DFT results

amorphous Si4O5N2, reaction Si-N + H2O → Si-OH + H-N of one molecule with one Si-N bond, at one 1.84 Å bond picked for a low transition state and for a low product, with the attacked Si bonded to 3 O and 1 N, and the leaving N to 3 Si at angles of 110° and 142° to the bond by rev-vdW-DF2 on r2SCAN+rVV10 geometries (remark: not checked against measurements; a learned potential made the glass) -> insertion energy of the intact molecule from the gas phase to a site beside the bond in the empty glass -0.07 eV
conversion of the ring species cyclo[CCH2CH2CHCHCH2CH2CH]* to cyclo[CCH2CH2CCHCH2CH2CH]* with release of H* onto Ir(211) by rev-vdW-DF2 (remark: not checked against measurements) -> reaction energy with each species adsorbed separately -0.38 eV
adsorbed I atom on Si-terminated t-WSi2(112) by detailed balance with unit sticking on r2SCAN+rVV10//rev-vdW-DF2 (remark: the same calculation in rev-vdW-DF2 missed its lab check on binding energies) -> log10(kd/s⁻¹) for desorption at 200 °C -15.9, log10(kd/s⁻¹) for desorption at 300 °C -10.7, log10(kd/s⁻¹) for desorption at 400 °C -7.0
α-quartz O2Si (space group P3221), H(i)-P(Si) pair, charge -1, spin 1/2, about C1 symmetry, nucleus: O with 2 Si at 1.61 Å, 3.78 Å from the atom with the most spin by HSE06 (remark: this charge is never the stable one) -> smallest-magnitude principal value of the ¹⁷O hyperfine tensor -4.91 MHz, principal component of A(¹⁷O) with the second-largest magnitude -4.94 MHz, ¹⁷O principal hyperfine coupling constant (largest in magnitude) -6.79 MHz, core-polarisation term of the isotropic ¹⁷O HFCC 0.22 MHz
unsupported (-101) nanosheet comprising 8 cationic layers of m-ZrO2 (P21/c), uncapped, biaxial strain: -3% by HSE06 on r2SCAN+rVV10 geometries (remark: this method missed its lab check; the k-mesh can miss a band edge) -> bulk-referenced ionization potential (average of the two surfaces) 7.51 eV
NbAs (space group I41md), free-standing 0.52 nm thick (100) film, 3 atomic layers, 300 K, current along [001] by PBEsol on rescaled r2SCAN geometries (remark: not checked against measurements) -> ballistic conductance per unit width G/W 1.88 G₀/nm, ballistic electrical conductance divided by cross-section area 0.283 ×10¹⁵ S/m², (G_bal/A)/(G_bal/A)_bulk 12.7, σ/σ_bulk in the constant relaxation time approximation with τ = τ_bulk 7.51, percentage of ballistic conductance carried by majority-spin electrons 55 %
low-density amorphous InGaZnO4 (5.24 g/cm³), O atom (bonded to 1 In and 2 Zn; 3.42 Å from the defect) at an O vacancy (charge +2; the missing O was bonded to 2 In and 2 Zn; nearest metals Zn at 2.3 Å, In at 2.5 Å, Zn at 3.1 Å, Ga at 3.3 Å and In at 3.3 Å) by HSE06 on r2SCAN geometries (remark: such values missed their lab check; a learned potential made the glass) -> oxygen-17 quadrupolar coupling C_Q 5.63 MHz
polar orthorhombic (Pca21) Hf0.5Zr0.5O2 with La on 6.25% of the cation sites and compensating vacancies on 1.56% of the O sites, (111) film at -2% biaxial strain, one quasi-random Hf15Zr15La2O63 cell, uniform polarization reversal with oxygen crossing the cation planes, through Pbcm by PBEsol (remark: not checked against measurements) -> polarization switching barrier 128.2 meV per formula unit, end-point energy difference of the switching path (final minus initial) at fixed dopant arrangement 11.8 meV per formula unit, spontaneous polarization Ps (half the switched charge along c) 64.6 μC/cm2